DFT results

r2SCAN gives Al5AsSb4 (#82) (at 1 GPa) a volume change of -1.615 %.
LDA predicts that In3P2As (#119) has a lowest zone-centre optic mode frequency (negative when imaginary) of 54.78 1/cm.